Relaxed structures from a DFT study of interstitial C near the interface of SiO2 on the polar faces of 4H-SiC (model 3)

They can include metastable forms and reference structures, such as a clean host or a free molecule. Learned potentials proposed many of the starting structures, and made any amorphous part.

A periodic cell (C92H8O62Si119, charge +2), relaxed in r2SCAN:
281
Lattice="11.0972 0 0 -0.4268 11.089 0 -0.2774 0.1456 26.3739" pbc="T T T"
C 8.03 0.792 0.648
C 4.124 4.495 0.591
C 3.278 7.479 0.566
C 0.036 0.067 0.708
C 5.028 1.527 0.68
C 1.96 2.187 0.733
C 10.129 3.018 0.707
C 7.133 3.765 0.658
C 1.161 5.217 0.72
C 6.307 6.706 0.737
C 5.503 9.648 0.654
C 9.296 5.968 0.765
C 0.334 8.173 0.753
C 8.493 8.983 0.779
C 2.413 10.413 0.817
Si 9.765 1.27 1.236
Si 3.718 2.754 1.211
Si 2.871 5.737 1.244
Si 6.737 2.03 1.28
Si 0.727 3.498 1.309
Si 8.843 4.243 1.29
Si 5.848 4.978 1.279
Si -0.101 6.449 1.316
Si 8.021 7.204 1.291
Si 5.01 7.942 1.269
Si 2.039 8.652 1.325
Si 10.217 9.46 1.309
Si 7.163 10.192 1.334
Si 4.188 10.886 1.252
Si 1.619 0.544 1.587
C 9.721 1.289 3.181
C 6.724 2.024 3.182
C 3.719 2.754 3.154
C 0.748 3.494 3.214
C 8.853 4.241 3.197
C 5.862 4.981 3.182
C 2.882 5.731 3.168
C -0.094 6.445 3.219
C 8.011 7.222 3.199
C 5.015 7.939 3.181
C 2.061 8.658 3.226
C 10.133 9.458 3.201
C 7.153 10.172 3.22
C 4.165 10.89 3.182
C 1.6 0.531 3.392
Si 9.736 7.696 3.737
Si 6.29 0.308 3.826
Si 8.429 2.519 3.814
Si 5.435 3.255 3.799
Si 2.462 3.999 3.808
Si 10.563 4.726 3.827
Si 7.58 5.48 3.808
Si 4.584 6.212 3.81
Si 6.722 8.441 3.814
Si 3.755 9.17 3.827
Si 0.764 9.846 3.818
Si 8.855 10.676 3.827
Si 3.335 1.038 3.86
Si 0.302 1.79 3.876
Si 1.603 6.952 3.857
C 0.007 8.508 5.221
C 6.282 0.306 5.729
C 8.426 2.533 5.723
C 5.444 3.256 5.708
C 2.471 3.979 5.723
C 10.578 4.727 5.736
C 7.618 5.513 5.719
C 4.611 6.211 5.718
C 9.853 7.806 5.731
C 6.739 8.446 5.723
C 3.757 9.169 5.737
C 8.826 10.692 5.747
C 3.297 1.008 5.761
C 0.305 1.775 5.769
C 1.671 6.897 5.77
C 0.665 9.773 5.79
Si 5.882 4.986 6.348
Si 1.586 0.594 6.431
Si 9.69 1.327 6.389
Si 6.718 2.029 6.351
Si 3.742 2.759 6.369
Si 0.774 3.504 6.386
Si 8.868 4.251 6.36
Si 2.94 5.673 6.389
Si -0.01 6.378 6.423
Si 7.971 7.226 6.391
Si 5.029 7.922 6.371
Si 2.133 8.594 6.438
Si 7.117 10.172 6.375
Si 4.167 10.891 6.387
Si 9.991 9.568 6.572
C 6.722 2.019 8.23
C 3.738 2.764 8.247
C 8.877 4.252 8.236
C 5.875 4.984 8.23
C 8.033 7.214 8.248
C 1.596 0.54 8.297
C 9.713 1.286 8.261
C 0.766 3.509 8.271
C 2.898 5.712 8.272
C -0.085 6.475 8.28
C 5.018 7.931 8.255
C 2.038 8.674 8.297
C 7.154 10.145 8.259
C 4.162 10.888 8.262
C 10.135 9.432 8.368
Si 7.161 3.75 8.847
Si 8.003 0.789 8.881
Si 5.009 1.534 8.885
Si 2.049 2.286 8.933
Si 10.148 3.009 8.891
Si 4.167 4.478 8.904
Si 1.198 5.226 8.932
Si 9.302 5.972 8.899
Si 6.309 6.706 8.879
Si 3.323 7.425 8.94
Si 5.442 9.657 8.9
Si 2.467 10.403 8.933
Si 10.984 0.088 8.98
Si 0.34 8.189 8.972
Si 8.416 8.921 8.969
C 8.003 0.77 10.745
C 7.164 3.754 10.703
C 6.323 6.715 10.749
C 4.996 1.533 10.76
C 2.046 2.287 10.83
C 10.149 2.994 10.761
C 4.151 4.486 10.788
C 1.178 5.242 10.819
C 9.32 5.986 10.773
C 3.301 7.433 10.836
C 5.442 9.65 10.775
C 2.454 10.407 10.815
C -0.115 0.071 10.864
C 0.337 8.21 10.873
C 8.45 8.906 10.856
Si 6.721 2.023 11.303
Si 8.879 4.246 11.329
Si 5.878 4.983 11.325
Si 0.739 3.515 11.431
Si 5.026 7.919 11.409
Si 7.149 10.143 11.415
Si 4.172 10.893 11.41
Si 1.61 0.562 11.465
Si 9.662 1.299 11.456
Si 3.765 2.778 11.488
Si 2.877 5.7 11.494
Si -0.085 6.476 11.487
Si 8.023 7.156 11.465
Si 2.054 8.699 11.512
Si 10.149 9.44 11.545
C 6.716 2.002 13.107
C 8.904 4.259 13.143
C 5.859 4.992 13.135
C 1.608 0.595 13.336
C 0.709 3.523 13.301
C 5.028 7.885 13.274
C 7.138 10.114 13.278
C 4.19 10.888 13.283
C 9.612 1.305 13.37
C 2.867 5.681 13.441
C -0.061 6.491 13.397
C 8.028 7.114 13.38
C 2.082 8.728 13.433
C 3.793 2.786 13.456
C 10.155 9.465 13.492
Si 6.321 0.339 13.793
Si 3.363 1.03 13.938
Si 0.24 1.802 13.865
Si 8.281 2.66 13.882
Si 5.648 3.306 13.909
Si 10.51 4.761 13.907
Si 7.536 5.268 13.904
Si 4.633 6.143 13.883
Si 6.738 8.356 13.869
Si 9.717 7.687 14.039
Si 3.856 9.167 13.981
Si 8.775 10.666 14.023
Si 2.389 3.919 14.059
Si 1.656 7.003 14.052
Si 0.81 9.999 14.089
C 7.162 3.735 15.125
O 6.444 0.56 15.403
O 0.091 1.878 15.473
O 10.188 4.816 15.525
O 4.852 5.938 15.488
H 9.705 7.655 15.52
O 6.695 8.249 15.489
O 3.427 0.848 15.554
O 4.225 9.153 15.604
O 8.452 10.677 15.649
O 2.052 3.642 15.683
O 1.796 7.216 15.677
O 1.018 10.251 15.725
H 7.166 3.729 16.211
Si 1.017 2.656 16.545
Si 5.539 8.746 16.518
Si 7.104 11.105 16.476
Si 2.405 0.172 16.617
Si 10.499 4.888 17.116
Si 4.697 6.04 17.091
Si 1.862 6.762 17.237
O 6.292 9.953 17.296
O 1.71 1.452 17.351
O 7.907 1.212 17.468
O 0.012 3.445 17.53
O 0.562 5.906 17.467
O 3.159 5.852 17.488
O 5.184 7.533 17.52
O 5.508 4.862 17.809
O 2.733 10.528 17.822
O 9.308 5.488 18.034
O 1.835 7.853 18.425
Si 7.601 1.672 18.968
O 7.035 3.182 19.016
Si 5.721 4.1 19.22
O 10.507 7.647 19.421
Si 2.584 10.528 19.439
Si 9.621 6.271 19.452
O 4.463 3.171 19.636
O 6.538 0.675 19.693
Si 0.906 8.221 19.718
O 9.001 1.62 19.779
O 1.156 9.83 19.838
O 3.835 9.611 19.928
O 8.176 6.679 20.023
O 3.07 0.934 20.073
O 5.978 5.215 20.36
O 10.422 5.174 20.357
O 5.878 7.87 20.511
Si 3.854 2.174 20.77
Si 6.768 6.555 20.793
Si 4.779 8.931 21.049
O 1.354 7.618 21.167
Si 6.286 0.593 21.306
Si 9.055 1.699 21.384
O 5.039 1.543 21.681
O 2.927 3.035 21.771
O 9.399 3.196 21.842
Si 10.355 4.493 21.819
O 5.583 10.154 21.769
O 10.145 0.676 21.988
O 7.618 1.217 21.991
O 2.796 5.688 22.09
O 3.816 8.122 22.059
Si 2.468 7.265 22.283
O 0.69 4.131 22.447
O 7.105 6.402 22.378
Si 2.291 4.245 22.617
O 9.653 5.568 22.784
O 8.743 9.642 23.229
Si 8.262 6.007 23.421
Si 9.51 11.061 23.412
O 2.014 7.579 23.855
O -0.116 11.013 24.088
O 2.695 4.194 24.211
O 8.674 7.285 24.312
Si 8.059 8.746 24.384
O 9.05 0.822 24.461
O 7.768 4.935 24.504
O 6.452 8.623 24.507
O 7.168 2.439 24.647
O 5.276 4.113 24.599
O 3.954 9.116 24.677
O 5.958 11.114 24.652
O 4.101 6.404 24.752
Si 3.176 7.723 25.017
Si 3.918 4.819 25.083
Si 7.603 0.994 25.156
Si 6.763 3.882 25.169
Si 5.383 9.681 25.159
Si 0.833 0.406 25.521
O 1.371 1.978 25.688
O 8.534 9.453 25.762
O 1.75 10.558 25.77
H 4.758 1.658 25.954
H 9.886 3.191 25.982
H 0.842 5.347 25.994
H 9.047 6.124 26.049
H 6.042 6.849 26.014
H 0.071 8.315 26.027

A periodic cell (C92H8O62Si119, charge +2), relaxed in r2SCAN:
281
Lattice="11.0972 0 0 -0.4268 11.089 0 -0.2774 0.1456 26.3739" pbc="T T T"
C 3.287 7.477 0.545
C 4.128 4.495 0.58
C 0.043 0.056 0.724
C 8.035 0.79 0.654
C 5.033 1.531 0.68
C 1.96 2.187 0.733
C 10.13 3.014 0.712
C 7.135 3.766 0.659
C 1.156 5.218 0.718
C 6.316 6.708 0.741
C 5.51 9.649 0.653
C 9.293 5.966 0.77
C 0.334 8.173 0.754
C 8.504 8.981 0.795
C 2.425 10.422 0.804
Si 9.772 1.264 1.245
Si 3.718 2.756 1.206
Si 2.873 5.738 1.213
Si 4.199 10.889 1.248
Si 6.743 2.031 1.282
Si 0.726 3.496 1.311
Si 8.844 4.242 1.295
Si 5.851 4.981 1.276
Si -0.11 6.451 1.318
Si 8.029 7.204 1.321
Si 5.019 7.943 1.263
Si 2.047 8.66 1.281
Si 7.173 10.187 1.34
Si 10.221 9.449 1.355
Si 1.628 0.542 1.588
C 2.89 5.729 3.149
C 9.73 1.279 3.186
C 6.729 2.026 3.184
C 3.719 2.763 3.152
C 0.747 3.489 3.218
C 8.852 4.237 3.201
C 5.857 4.982 3.179
C -0.103 6.443 3.22
C 8.026 7.216 3.216
C 5.021 7.942 3.178
C 2.09 8.673 3.176
C 10.156 9.43 3.25
C 7.164 10.165 3.225
C 4.178 10.897 3.181
C 1.619 0.527 3.393
Si 1.602 6.951 3.735
Si 6.309 0.306 3.826
Si 8.439 2.511 3.816
Si 5.437 3.258 3.798
Si 2.455 4.006 3.8
Si 10.56 4.722 3.828
Si 7.574 5.478 3.815
Si 4.588 6.221 3.799
Si 6.735 8.431 3.825
Si 3.77 9.178 3.814
Si 0.758 9.846 3.82
Si 8.872 10.659 3.839
Si 3.348 1.047 3.855
Si 0.313 1.778 3.88
Si 9.743 7.698 3.863
C 0.762 8.298 5.238
C 6.313 0.306 5.729
C 8.441 2.509 5.724
C 5.433 3.255 5.708
C 2.444 4.045 5.721
C 10.565 4.718 5.738
C 7.557 5.466 5.723
C 4.572 6.238 5.712
C 1.55 7.102 5.731
C 6.721 8.432 5.731
C 3.79 9.199 5.739
C 8.864 10.651 5.746
C 3.329 1.044 5.756
C 0.333 1.749 5.775
C 9.654 7.668 5.776
C 0.792 9.735 5.788
Si 6.727 2.03 6.349
Si 5.853 4.976 6.349
Si 1.648 0.584 6.433
Si 9.709 1.284 6.386
Si 3.739 2.793 6.37
Si 0.757 3.504 6.39
Si 8.842 4.233 6.358
Si 2.925 5.728 6.402
Si -0.207 6.413 6.428
Si 7.952 7.179 6.384
Si 5.043 7.939 6.377
Si 10.031 9.39 6.441
Si 7.147 10.151 6.372
Si 4.204 10.927 6.388
Si 2.245 8.739 6.574
C 6.719 2.022 8.229
C 3.726 2.775 8.246
C 8.865 4.248 8.236
C 5.852 4.987 8.233
C 1.605 0.539 8.298
C 9.714 1.278 8.256
C 0.756 3.51 8.271
C 2.87 5.739 8.267
C -0.093 6.473 8.283
C 8 7.198 8.261
C 5.008 7.936 8.263
C 10.146 9.417 8.301
C 7.156 10.141 8.256
C 4.165 10.898 8.266
C 2.049 8.68 8.367
Si 7.148 3.753 8.847
Si 10.979 0.062 8.948
Si 8.004 0.785 8.875
Si 5.006 1.545 8.885
Si 2.038 2.289 8.933
Si 10.138 3.002 8.887
Si 4.151 4.486 8.902
Si 1.174 5.23 8.932
Si 9.279 5.972 8.903
Si 6.301 6.707 8.892
Si 8.426 8.911 8.941
Si 5.448 9.661 8.903
Si 3.329 7.429 8.974
Si 0.317 8.192 8.975
Si 2.474 10.427 8.966
C 7.998 0.771 10.74
C 7.154 3.757 10.703
C 10.979 0.064 10.846
C 4.99 1.538 10.761
C 2.038 2.288 10.83
C 10.142 2.993 10.758
C 4.137 4.492 10.786
C 1.171 5.243 10.819
C 9.313 5.984 10.776
C 6.311 6.715 10.76
C 8.452 8.906 10.841
C 5.439 9.651 10.779
C 2.454 10.413 10.834
C 3.298 7.432 10.856
C 0.332 8.21 10.875
Si 6.718 2.024 11.301
Si 8.872 4.245 11.328
Si 5.869 4.985 11.328
Si 9.66 1.294 11.446
Si 0.731 3.515 11.431
Si 5.024 7.922 11.422
Si 7.15 10.142 11.409
Si 4.174 10.897 11.418
Si 1.599 0.564 11.465
Si 3.756 2.78 11.488
Si 2.867 5.699 11.504
Si -0.092 6.477 11.489
Si 8.017 7.16 11.461
Si 2.047 8.7 11.521
Si 10.143 9.44 11.54
C 6.711 2.002 13.105
C 8.899 4.258 13.143
C 5.85 4.991 13.137
C 1.6 0.596 13.335
C 0.703 3.523 13.301
C 5.024 7.887 13.284
C 7.136 10.114 13.274
C 4.187 10.89 13.289
C 9.608 1.304 13.362
C 2.86 5.68 13.448
C -0.066 6.491 13.397
C 8.023 7.115 13.379
C 2.077 8.729 13.439
C 3.786 2.787 13.456
C 10.15 9.465 13.489
Si 6.32 0.339 13.794
Si 3.356 1.031 13.938
Si 0.233 1.802 13.864
Si 8.278 2.659 13.879
Si 5.643 3.305 13.91
Si 10.505 4.762 13.907
Si 7.53 5.268 13.902
Si 4.629 6.143 13.889
Si 6.736 8.358 13.871
Si 9.711 7.688 14.038
Si 3.852 9.169 13.988
Si 8.772 10.666 14.02
Si 2.381 3.918 14.063
Si 1.649 7.003 14.057
Si 0.802 10 14.09
C 7.159 3.733 15.124
O 6.444 0.56 15.403
O 0.081 1.876 15.471
O 10.187 4.821 15.526
O 4.852 5.938 15.492
H 9.7 7.658 15.519
O 6.695 8.255 15.491
O 3.418 0.85 15.554
O 4.222 9.156 15.611
O 8.451 10.679 15.646
O 2.043 3.638 15.685
O 1.787 7.213 15.681
O 1.01 10.251 15.726
H 7.164 3.728 16.21
Si 1.006 2.652 16.546
Si 5.539 8.75 16.522
Si 7.105 11.108 16.476
Si 2.398 0.171 16.617
Si 10.495 4.887 17.117
Si 4.7 6.042 17.095
Si 1.861 6.758 17.24
O 6.292 9.957 17.298
O 1.699 1.45 17.352
O 7.908 1.215 17.468
O -0.002 3.44 17.529
O 0.567 5.894 17.477
O 3.162 5.853 17.491
O 5.186 7.536 17.523
O 5.512 4.865 17.813
O 2.729 10.528 17.82
O 9.305 5.494 18.032
O 1.833 7.854 18.423
Si 7.604 1.673 18.969
O 7.04 3.183 19.019
Si 5.726 4.102 19.224
O 10.507 7.649 19.42
Si 2.586 10.528 19.437
Si 9.622 6.272 19.452
O 4.468 3.171 19.637
O 6.539 0.677 19.693
Si 0.906 8.222 19.716
O 9.004 1.615 19.779
O 1.158 9.83 19.839
O 3.838 9.611 19.923
O 8.178 6.679 20.027
O 3.074 0.933 20.07
O 5.981 5.215 20.364
O 10.424 5.172 20.352
O 5.882 7.872 20.506
Si 3.856 2.172 20.769
Si 6.771 6.557 20.796
Si 4.782 8.932 21.043
O 1.355 7.615 21.163
Si 6.288 0.594 21.306
Si 9.058 1.695 21.384
O 5.041 1.544 21.682
O 2.925 3.031 21.767
O 9.405 3.192 21.839
Si 10.356 4.492 21.814
O 5.584 10.154 21.767
O 10.146 0.669 21.99
O 7.62 1.216 21.992
O 3.82 8.118 22.05
O 2.801 5.685 22.079
Si 2.473 7.261 22.273
O 0.691 4.135 22.445
O 7.105 6.408 22.382
Si 2.292 4.244 22.61
O 9.65 5.567 22.776
O 8.748 9.637 23.238
Si 8.264 6.008 23.42
Si 9.513 11.057 23.416
O 2.025 7.573 23.847
O -0.114 11.012 24.092
O 2.7 4.195 24.203
O 8.683 7.281 24.315
Si 8.07 8.742 24.399
O 9.057 0.82 24.466
O 7.769 4.934 24.502
O 6.463 8.62 24.514
O 5.281 4.1 24.595
O 7.18 2.438 24.652
O 4.119 6.4 24.737
O 3.966 9.116 24.668
O 5.967 11.114 24.653
Si 3.194 7.719 25
Si 3.927 4.816 25.071
Si 7.611 0.992 25.162
Si 6.769 3.88 25.17
Si 5.394 9.681 25.158
Si 0.827 0.406 25.526
O 1.357 1.982 25.691
O 8.547 9.443 25.777
O 1.763 10.578 25.758
H 4.765 1.663 25.954
H 9.886 3.186 25.987
H 0.825 5.342 25.992
H 6.062 6.853 26.019
H 0.036 8.322 26.028
H 9.036 6.127 26.054

A periodic cell (C92H8O62Si119, charge +3, net moment 1 μB), relaxed in r2SCAN:
281
Lattice="11.0972 0 0 -0.4268 11.089 0 -0.2774 0.1456 26.3739" pbc="T T T"
C 3.286 7.476 0.537
C 8.034 0.788 0.648
C 4.127 4.493 0.573
C 5.508 9.649 0.648
C 0.042 0.053 0.723
C 5.032 1.53 0.674
C 1.959 2.188 0.729
C 10.128 3.011 0.708
C 7.133 3.763 0.653
C 1.153 5.216 0.712
C 6.31 6.706 0.733
C 0.332 8.17 0.743
C 9.287 5.962 0.763
C 8.5 8.977 0.789
C 2.424 10.42 0.802
Si 9.769 1.26 1.236
Si 3.719 2.756 1.195
Si 2.873 5.736 1.192
Si 4.2 10.888 1.238
Si 6.743 2.029 1.272
Si 0.723 3.495 1.303
Si 8.84 4.237 1.285
Si 5.848 4.978 1.265
Si -0.116 6.45 1.299
Si 8.021 7.201 1.303
Si 5.015 7.943 1.25
Si 2.046 8.657 1.266
Si 10.218 9.444 1.339
Si 7.17 10.186 1.331
Si 1.627 0.543 1.577
C 3.718 2.762 3.147
C 2.893 5.721 3.143
C 9.731 1.273 3.183
C 6.727 2.024 3.178
C 0.746 3.491 3.215
C 8.85 4.234 3.195
C 5.853 4.98 3.172
C -0.11 6.448 3.216
C 8.008 7.21 3.204
C 5.013 7.941 3.172
C 2.065 8.665 3.176
C 7.165 10.161 3.22
C 4.174 10.894 3.177
C 10.164 9.415 3.252
C 1.621 0.536 3.393
Si 1.606 6.932 3.68
Si 6.31 0.305 3.82
Si 3.354 1.051 3.849
Si 8.437 2.507 3.811
Si 5.437 3.256 3.792
Si 2.455 3.999 3.797
Si 10.554 4.72 3.821
Si 7.567 5.469 3.809
Si 4.591 6.219 3.794
Si 9.707 7.684 3.838
Si 6.725 8.432 3.818
Si 3.763 9.176 3.802
Si 0.764 9.87 3.773
Si 8.872 10.654 3.835
Si 0.307 1.784 3.876
C 0.86 8.262 5.457
C 6.32 0.309 5.724
C 8.444 2.506 5.72
C 5.436 3.255 5.704
C 2.446 4.043 5.72
C 10.562 4.716 5.732
C 7.555 5.463 5.718
C 4.573 6.239 5.708
C 1.55 7.072 5.724
C 6.724 8.431 5.726
C 3.813 9.208 5.729
C 8.868 10.65 5.742
C 3.335 1.046 5.754
C 0.333 1.753 5.772
C 9.651 7.664 5.762
C 0.773 9.658 5.754
Si 9.708 1.283 6.391
Si 6.731 2.032 6.35
Si 3.747 2.8 6.374
Si 0.759 3.513 6.395
Si 8.834 4.228 6.36
Si 5.855 4.973 6.351
Si 2.942 5.708 6.413
Si -0.253 6.397 6.444
Si 7.947 7.173 6.379
Si 5.055 7.934 6.38
Si 10.002 9.377 6.45
Si 7.146 10.15 6.373
Si 4.22 10.941 6.392
Si 1.665 0.655 6.459
Si 2.318 8.8 6.62
C 6.72 2.023 8.227
C 3.727 2.778 8.247
C 8.865 4.248 8.234
C 5.853 4.988 8.232
C 1.606 0.539 8.302
C 9.715 1.279 8.255
C 0.756 3.513 8.271
C 2.869 5.744 8.27
C -0.094 6.474 8.283
C 8.002 7.199 8.255
C 5.01 7.937 8.262
C 10.145 9.418 8.299
C 7.157 10.142 8.254
C 4.167 10.9 8.265
C 2.052 8.686 8.379
Si 8.004 0.786 8.879
Si 5.01 1.55 8.892
Si 2.04 2.3 8.945
Si 10.137 3.003 8.893
Si 7.149 3.753 8.851
Si 4.156 4.487 8.91
Si 1.173 5.231 8.94
Si 9.274 5.971 8.911
Si 6.303 6.707 8.896
Si 8.423 8.911 8.947
Si 5.451 9.663 8.909
Si 10.974 0.064 8.954
Si 3.337 7.427 8.986
Si 0.312 8.194 8.982
Si 2.482 10.439 8.983
C 7.998 0.772 10.74
C 7.155 3.759 10.704
C 10.98 0.065 10.846
C 4.99 1.541 10.763
C 2.039 2.29 10.833
C 10.142 2.994 10.759
C 4.137 4.494 10.788
C 1.172 5.245 10.82
C 9.313 5.986 10.778
C 6.312 6.717 10.759
C 8.452 8.907 10.842
C 5.439 9.653 10.78
C 2.456 10.416 10.84
C 3.3 7.433 10.86
C 0.333 8.212 10.874
Si 6.719 2.026 11.307
Si 8.872 4.245 11.334
Si 5.87 4.987 11.334
Si 0.729 3.518 11.438
Si 5.026 7.923 11.429
Si 7.151 10.143 11.415
Si 4.177 10.9 11.427
Si 1.597 0.567 11.473
Si 9.659 1.296 11.452
Si 3.757 2.782 11.497
Si 2.867 5.7 11.514
Si -0.092 6.478 11.495
Si 8.018 7.161 11.468
Si 2.048 8.702 11.529
Si 10.143 9.442 11.546
C 6.711 2.004 13.108
C 8.898 4.26 13.145
C 5.85 4.992 13.14
C 1.6 0.598 13.338
C 0.703 3.525 13.303
C 5.025 7.889 13.286
C 7.137 10.115 13.276
C 4.188 10.892 13.293
C 9.608 1.305 13.363
C -0.067 6.493 13.398
C 8.023 7.117 13.381
C 2.077 8.731 13.441
C 3.786 2.789 13.459
C 2.86 5.681 13.451
C 10.151 9.467 13.49
Si 6.322 0.34 13.8
Si 3.356 1.032 13.944
Si 0.232 1.804 13.869
Si 8.278 2.66 13.884
Si 5.644 3.307 13.915
Si 10.504 4.764 13.912
Si 7.531 5.269 13.908
Si 4.629 6.145 13.896
Si 6.736 8.359 13.878
Si 9.712 7.69 14.043
Si 3.853 9.17 13.995
Si 8.773 10.668 14.025
Si 2.38 3.919 14.07
Si 1.649 7.004 14.062
Si 0.803 10.002 14.095
C 7.159 3.735 15.128
O 6.448 0.564 15.405
O 0.078 1.878 15.473
O 10.184 4.824 15.527
O 4.856 5.939 15.495
H 9.701 7.661 15.523
O 6.695 8.256 15.495
O 3.417 0.85 15.557
O 4.224 9.157 15.613
O 8.452 10.679 15.647
O 2.039 3.637 15.687
O 1.783 7.216 15.682
O 1.01 10.253 15.727
H 7.164 3.731 16.213
Si 5.54 8.752 16.529
Si 7.107 11.11 16.483
Si 2.397 0.172 16.623
Si 1.001 2.653 16.552
Si 10.491 4.889 17.122
Si 4.701 6.043 17.101
Si 1.859 6.759 17.244
O 6.293 9.959 17.301
O 1.697 1.45 17.355
O 7.913 1.219 17.468
O -0.011 3.439 17.53
O 0.569 5.889 17.476
O 3.161 5.855 17.487
O 5.186 7.537 17.526
O 5.513 4.866 17.816
O 2.728 10.527 17.822
O 9.3 5.501 18.029
O 1.83 7.856 18.422
Si 7.606 1.676 18.97
O 7.04 3.185 19.02
Si 5.725 4.102 19.227
O 10.502 7.65 19.418
Si 2.584 10.527 19.441
Si 9.616 6.276 19.451
O 4.466 3.172 19.637
O 6.545 0.675 19.694
Si 0.9 8.224 19.715
O 9.006 1.622 19.779
O 1.155 9.831 19.841
O 3.836 9.61 19.924
O 8.174 6.681 20.029
O 3.074 0.932 20.071
O 10.417 5.171 20.348
O 5.981 5.213 20.37
O 5.876 7.871 20.507
Si 3.858 2.171 20.768
Si 6.767 6.558 20.796
Si 4.78 8.932 21.044
O 1.35 7.612 21.16
Si 6.291 0.592 21.305
Si 9.058 1.699 21.383
O 5.045 1.544 21.682
O 2.926 3.028 21.77
O 9.401 3.194 21.847
Si 10.353 4.493 21.81
O 5.582 10.153 21.77
O 10.151 0.674 21.987
O 7.625 1.21 21.996
O 2.805 5.684 22.078
O 3.816 8.121 22.055
Si 2.471 7.259 22.264
O 0.689 4.136 22.441
O 7.104 6.415 22.385
Si 2.289 4.243 22.601
O 9.653 5.57 22.776
O 8.749 9.635 23.234
Si 8.266 6.011 23.415
Si 9.515 11.055 23.405
O 2.022 7.568 23.844
O -0.113 11.003 24.087
O 2.693 4.195 24.201
O 8.685 7.279 24.322
Si 8.074 8.74 24.392
O 9.064 0.812 24.47
O 7.769 4.94 24.503
O 6.467 8.621 24.52
O 7.189 2.439 24.648
O 5.28 4.093 24.592
O 4.125 6.399 24.737
O 3.964 9.118 24.667
O 5.964 11.118 24.652
Si 3.194 7.717 24.984
Si 3.925 4.815 25.055
Si 5.393 9.682 25.147
Si 7.615 0.991 25.151
Si 6.77 3.881 25.157
Si 0.827 0.402 25.515
O 1.354 1.979 25.692
O 8.554 9.441 25.775
O 1.763 10.577 25.758
H 4.764 1.662 25.948
H 9.885 3.182 25.982
H 0.82 5.338 25.985
H 9.029 6.122 26.046
H 6.054 6.851 26.011
H 0.036 8.32 26.017
